Calculated properties

Crystal, Space group, Method, Remark, d ln μ/d ln V of the magnetic moment μ, Bulk modulus of elasticity [GPa]
Fe-Ir compound FeIr, "Cm, no. 8", r2SCAN, -, 0.90, 232
Y-Co-Rh-Ga compound Y2CoRhGa, "Imm2, no. 44", r2SCAN, -, 2.11, 102
Sc2TiZn6, P6/mmm, r2SCAN, -, 2.09, 90.5
V-Rh compound VRh, "Cmmm, no. 65", r2SCAN, -, 12.1, 223
Ti-Cr-Rh compound Ti2CrRh, "P4/mmm, no. 123", r2SCAN, -, 3.30, 168
Cu6CoGeS8, "F-43m, no. 216", r2SCAN, -, 1.60, 86.8
dysprosium cobalt boride Dy3Co11B4, "P6/mmm, no. 191", r2SCAN, 4f moments left out, 1.28, 183
Ti-Nb-Mn compound TiNb3Mn8, "Cm, no. 8", r2SCAN, -, 1.89, 94.2